{"compound": "BaAuZn3", "space_group": "I4mm", "method": "r2SCAN", "Ba 5d partial density of states at the Fermi level per eV per Ba atom": 0.94, "Au 5d partial density of states at the Fermi level per eV per Au atom": 0.048, "Zn 3d partial density of states at the Fermi level per eV per Zn atom": 0.005}
{"compound": "CaYRhGa", "space_group": "Amm2", "method": "r2SCAN", "Ca 3d partial density of states at the Fermi level per eV per Ca atom": 0.41, "Y 4d partial density of states at the Fermi level per eV per Y atom": 0.80, "Rh 4d partial density of states at the Fermi level per eV per Rh atom": 0.32, "Ga 4s partial density of states at the Fermi level per eV per Ga atom": 0.028, "Ga 4p partial density of states at the Fermi level per eV per Ga atom": 0.65}
{"compound": "Ti₄CrBi₂", "space_group": "#140", "method": "r2SCAN", "Ti 3d partial density of states at the Fermi level per eV per Ti atom": 0.29, "Cr 3d partial density of states at the Fermi level per eV per Cr atom": 0.28, "Bi 6s partial density of states at the Fermi level per eV per Bi atom": 0.004, "Bi 6p partial density of states at the Fermi level per eV per Bi atom": 0.11}
{"compound": "VFePd₆", "space_group": "#123", "method": "r2SCAN", "V 3d partial density of states at the Fermi level per eV per V atom": 1.47, "Fe 3d partial density of states at the Fermi level per eV per Fe atom": 0.27, "Pd 4d partial density of states at the Fermi level per eV per Pd atom": 0.46}
{"compound": "La₂Pd₄AgAs₃", "space_group": "#115", "method": "r2SCAN", "La 5d partial density of states at the Fermi level per eV per La atom": 0.42, "La 4f partial density of states at the Fermi level per eV per La atom": 0.091, "Pd 4d partial density of states at the Fermi level per eV per Pd atom": 0.28, "Ag 4d partial density of states at the Fermi level per eV per Ag atom": 0.045, "As 4s partial density of states at the Fermi level per eV per As atom": 0.032, "As 4p partial density of states at the Fermi level per eV per As atom": 0.38}
{"compound": "Ag3RuO3F3", "space_group": "R3", "method": "r2SCAN", "Ag 4d partial density of states at the Fermi level per eV per Ag atom": 0.27, "Ru 4d partial density of states at the Fermi level per eV per Ru atom": 1.16, "O 2p partial density of states at the Fermi level per eV per O atom": 0.55, "F 2p partial density of states at the Fermi level per eV per F atom": 0.052}
{"compound": "ScPd₈Te₂", "space_group": "#71", "method": "r2SCAN", "Sc 3d partial density of states at the Fermi level per eV per Sc atom": 0.32, "Pd 4d partial density of states at the Fermi level per eV per Pd atom": 0.44, "Te 5s partial density of states at the Fermi level per eV per Te atom": 0.053, "Te 5p partial density of states at the Fermi level per eV per Te atom": 0.83}
{"compound": "PdPtSb6", "space_group": "C2/m", "method": "r2SCAN+rVV10", "Pd 4d partial density of states at the Fermi level per eV per Pd atom": 0.50, "Pt 5d partial density of states at the Fermi level per eV per Pt atom": 0.45, "Sb 5s partial density of states at the Fermi level per eV per Sb atom": 0.13, "Sb 5p partial density of states at the Fermi level per eV per Sb atom": 0.46}
{"compound": "YZnSi", "space_group": "I41md", "method": "r2SCAN", "Y 4d partial density of states at the Fermi level per eV per Y atom": 0.78, "Zn 3d partial density of states at the Fermi level per eV per Zn atom": 0.016, "Si 3p partial density of states at the Fermi level per eV per Si atom": 0.15}
{"compound": "Ti₃CoIr₂", "space_group": "#123", "method": "r2SCAN", "Ti 3d partial density of states at the Fermi level per eV per Ti atom": 0.90, "Co 3d partial density of states at the Fermi level per eV per Co atom": 0.23, "Ir 5d partial density of states at the Fermi level per eV per Ir atom": 0.36}
{"compound": "Mg2Co3Si", "space_group": "R-3m", "method": "r2SCAN", "Co 3d partial density of states at the Fermi level per eV per Co atom": 0.73, "Si 3p partial density of states at the Fermi level per eV per Si atom": 0.43}
{"compound": "La₃Pd₂Cu", "space_group": "#123", "method": "r2SCAN", "La 5d partial density of states at the Fermi level per eV per La atom": 0.90, "La 4f partial density of states at the Fermi level per eV per La atom": 0.11, "Pd 4d partial density of states at the Fermi level per eV per Pd atom": 0.17, "Cu 3d partial density of states at the Fermi level per eV per Cu atom": 0.12}
{"compound": "Mo₂TeSeS₂", "space_group": "#156", "method": "r2SCAN+rVV10", "Mo 4d partial density of states at the Fermi level per eV per Mo atom": 0.091, "Te 5s partial density of states at the Fermi level per eV per Te atom": 0.00, "Te 5p partial density of states at the Fermi level per eV per Te atom": 0.19, "Se 4p partial density of states at the Fermi level per eV per Se atom": 0.00, "S 3p partial density of states at the Fermi level per eV per S atom": 0.010}
{"compound": "Ba₂ZnGa₄Si₃", "space_group": "#115", "method": "r2SCAN", "Ba 5d partial density of states at the Fermi level per eV per Ba atom": 0.22, "Zn 3d partial density of states at the Fermi level per eV per Zn atom": 0.008, "Ga 4s partial density of states at the Fermi level per eV per Ga atom": 0.078, "Ga 4p partial density of states at the Fermi level per eV per Ga atom": 0.23, "Si 3p partial density of states at the Fermi level per eV per Si atom": 0.15}
{"compound": "Pt₂TiIn", "space_group": "#59", "method": "r2SCAN", "Pt 5d partial density of states at the Fermi level per eV per Pt atom": 0.32, "Ti 3d partial density of states at the Fermi level per eV per Ti atom": 1.45, "In 5s partial density of states at the Fermi level per eV per In atom": 0.035, "In 5p partial density of states at the Fermi level per eV per In atom": 0.33}
{"compound": "Ca₅Pt₂Sb", "space_group": "#140", "method": "r2SCAN", "Ca 3d partial density of states at the Fermi level per eV per Ca atom": 0.37, "Pt 5d partial density of states at the Fermi level per eV per Pt atom": 0.15, "Sb 5s partial density of states at the Fermi level per eV per Sb atom": 0.018, "Sb 5p partial density of states at the Fermi level per eV per Sb atom": 0.43}
{"compound": "Sc₄TiPd₅", "space_group": "#123", "method": "r2SCAN", "Sc 3d partial density of states at the Fermi level per eV per Sc atom": 0.71, "Ti 3d partial density of states at the Fermi level per eV per Ti atom": 1.82, "Pd 4d partial density of states at the Fermi level per eV per Pd atom": 0.23}
{"compound": "TaFeNiRh", "space_group": "#47", "method": "r2SCAN", "Ta 5d partial density of states at the Fermi level per eV per Ta atom": 0.24, "Fe 3d partial density of states at the Fermi level per eV per Fe atom": 0.61, "Ni 3d partial density of states at the Fermi level per eV per Ni atom": 0.23, "Rh 4d partial density of states at the Fermi level per eV per Rh atom": 0.15}
{"compound": "LaMg2Al2", "space_group": "I4/mmm", "method": "r2SCAN", "La 5d partial density of states at the Fermi level per eV per La atom": 0.69, "La 4f partial density of states at the Fermi level per eV per La atom": 0.052, "Al 3p partial density of states at the Fermi level per eV per Al atom": 0.31}
{"compound": "Zr₃Ni₃PdAs₄", "space_group": "#6", "method": "r2SCAN", "Zr 4d partial density of states at the Fermi level per eV per Zr atom": 0.28, "Ni 3d partial density of states at the Fermi level per eV per Ni atom": 0.17, "Pd 4d partial density of states at the Fermi level per eV per Pd atom": 0.093, "As 4s partial density of states at the Fermi level per eV per As atom": 0.005, "As 4p partial density of states at the Fermi level per eV per As atom": 0.072}
{"compound": "Y₃Rh₂", "space_group": "#140", "method": "r2SCAN", "Y 4d partial density of states at the Fermi level per eV per Y atom": 0.64, "Rh 4d partial density of states at the Fermi level per eV per Rh atom": 0.21}
{"compound": "Y₂Ni₃PtIn₂", "space_group": "#156", "method": "r2SCAN", "Y 4d partial density of states at the Fermi level per eV per Y atom": 0.64, "Ni 3d partial density of states at the Fermi level per eV per Ni atom": 0.54, "Pt 5d partial density of states at the Fermi level per eV per Pt atom": 0.22, "In 5s partial density of states at the Fermi level per eV per In atom": 0.040, "In 5p partial density of states at the Fermi level per eV per In atom": 0.75}
{"compound": "potassium sesquioxide", "space_group": "#9", "method": "r2SCAN", "O 2p partial density of states at the Fermi level per eV per O atom": 0.68}
{"compound": "Cr₂IrAl₂B₂", "space_group": "#65", "method": "r2SCAN", "Cr 3d partial density of states at the Fermi level per eV per Cr atom": 0.73, "Ir 5d partial density of states at the Fermi level per eV per Ir atom": 0.11, "Al 3p partial density of states at the Fermi level per eV per Al atom": 0.057, "B 2p partial density of states at the Fermi level per eV per B atom": 0.041}